Calculated properties

| Crystal | Space group | Case | Method | Result |
|---|---|---|---|---|
| (010) monoclinic Mo3W4V4 surface | C2/m, No. 12 | terminated by Mo3W4V4 over Mo3W4V4 | r2SCAN | outward relaxation of surface Mo atoms relative to the slab center -0.07 angstrom; outward relaxation of surface V atoms relative to the slab center -0.07 angstrom; outward relaxation of surface W atoms relative to the slab center -0.05 angstrom |
| (001) tetragonal BiSrS2F surface | P4/nmm, No. 129 | terminated by S over Bi, from the bulk band edges | HSE06 | ionization potential 5.46 eV |
| hafnon (HfSiO4) | - | - | r2SCAN with HSE06 band edges | Fermi-level limit for hole doping measured upward from the top of the valence band 0.90 eV; n-type doping limit (E_CBM − EF) 0.98 eV |
| Cd4TeSe3 | P-43m | (210) surface, ending in Se (out of TeSe) over Cd, half a plane of Se and Cd, from the bulk band edges | r2SCAN+rVV10 | ionization potential 6.39 eV |